tetragonal MoFeNi2 [I4/mmm] | r2SCAN meta-GGA | states at the Fermi level per eV per atom of its element (Mo 4d) 0.91 | states at the Fermi level per eV per atom of its element (Fe 3d) 0.66 | states at the Fermi level per eV per atom of its element (Ni 3d) 0.47
monoclinic Rb2Tb2PuS6 [C2/m] | HSE06 hybrid DFT (remark: 4f levels left out) | theoretical band gap 2.15 eV
cubic Cr4Al13Si4 [F-43m] | r2SCAN meta-GGA | elastic constant (C11) 245 GPa | elastic constant (C12) 59.1 GPa | elastic constant (C44) 73.2 GPa
tetragonal ZrInAl [I41/amd] | r2SCAN meta-GGA | permittivity at 633 nm (ε1) 3.3 | permittivity at 633 nm (ε2) 21